- Hg₂Mo₂O₇ [P1̄, triclinic]: r2SCAN with independent particles and HSE06's gap constringence 11.3, difference in optical absorption threshold between polarizations 0.25 eV, independent-particle electronic dielectric constant 5.65, photovoltaic efficiency limit for an absorber thickness of 500 nm 2.8 %, linear absorption coefficient at a wavelength of 589 nm 0.00 per μm
- AsGaSZn [Pmm2, orthorhombic]: TASK theoretical band-gap energy 1.91 eV